Compound & System & Functional & Remark & Result \\
\hline
Ge at the Σ13 (510)[001] symmetric tilt grain boundary in bcc Mo & one solute atom per 0.76 nm² & PBEsol & the same calculation in r2SCAN missed its lab check & ΔE$_{seg}$ for the most stable segregation site, bulk Mo substitutional reference (negative = attractive) -0.89 eV \\
Sc at the coincidence interface of Mo(001) with TiN(001) & substituting for Mo 1.2 Å from the interface plane, one solute atom per 0.79 nm², matched at 8:9 surface cells, rotated by 45°, TiN strained by -0.7% and -0.7% & r2SCAN & not checked against measurements; an idealized interface, with no sites tried inside the TiN & segregation energy ΔE$_{seg}$ from a bulk Mo substitutional site (negative if bound) -0.72 eV \\